Simulation summary

r2SCAN+rVV10 predicts that Na3Ce2ZrSe6 [C2/m, no. 12] has an energy above the hull (EAH) of 38 meV/atom, an E_coh per atom of 4.64 eV/atom and a D_calc of 4.90 g/cm^3.

r²SCAN predicts that AlPaGeO6 [P-31c, no. 163] has an energy above the hull (EAH) of 6 meV/atom, an E_coh per atom of 6.45 eV/atom, a D_calc of 7.14 g/cm^3 and a formation energy E_f calculated with spin–orbit coupling (SOC) of -3.034 eV/atom.